crystal & space group & system & functional & result & expt. \\
\hline
C54-Si$_2$Ti & - & under an applied pressure of 1.5 GPa & PBEsol & electronic density of states near the Fermi level (within about 0.2 eV) 0.360 states/eV per atom; free-carrier plasma energy averaged over all directions 5.165 eV; ρ × λ (directional average) 12.18 10⁻¹⁶ Ω m² & Si2Ti (Fddd) at ambient pressure: plasma energy = 4.2 eV (optical) \\
Bi$_2$O$_6$PbRu & No. 25 & - & r2SCAN & electronic density of states near the Fermi level (within about 0.2 eV) 0.192 states/eV per atom & - \\
TiNbInC & P63mc & - & r2SCAN & electronic density of states near the Fermi level (within about 0.2 eV) 0.320 states/eV per atom & - \\
NbN & Fm-3m & at 4 GPa & WC & electronic density of states near the Fermi level (within about 0.2 eV) 0.452 states/eV per atom; Fermi-surface average of v$_F$ 8.556 10⁵ m/s & - \\